Calculations on ordered Cs$_{0.5}$Rb$_{0.5}$AsO$_2$ in Pmc2$_1$, #26 with SCAN (remark: doubtful: it includes the strain energy of another functional's geometry) yield an energy of mixing from RbAsO2 and CsAsO2 in the Pbcm structure of 6.604 meV/atom.